DFT results

Mn3Be3C (Fd-3m), double counting: fixed, bands: pbesol, kelvin: 600 | PBEsol+DMFT at 600 K with a fixed double counting, paramagnetic | paramagnet's gap by DMFT: 0.0 eV | mass enhancement by DMFT: 2.31 | electronic heat capacity coefficient γ by DMFT, per formula unit: 45.2 mJ/(mol K²) | paramagnet's largest lasting local moment along one axis by DMFT: 1.07 μB | largest instantaneous local moment along one axis by DMFT: 2.22 μB
tetragonal TiW7 (No. 123) | r2SCAN | energy of formation: -0.07 eV/atom
tetragonal ordered Mg0.5Zn0.5S (No. 122) | r2SCAN+rVV10 | density: 3.06 g/cm³ | energy above competing phases: 42 meV/atom | cohesive energy: 3.71 eV/atom
orthorhombic Mn2O6SiSn (No. 65) | r2SCAN+U+rVV10 | energy of formation: -2.03 eV/atom
hexagonal Mo5N4 (No. 194) | r2SCAN | energy of formation: -0.36 eV/atom
triclinic Au2Ca5O8 (No. 2), non-spin-polarized | r2SCAN | density: 5.52 g/cm³ | cohesive energy: 4.85 eV/atom
hexagonal FeNi3 (No. 194) | r2SCAN | bulk modulus: 213 GPa
Cu2CoSe3 (C2/m) | r2SCAN+rVV10 | net moment: 0.00 μB/atom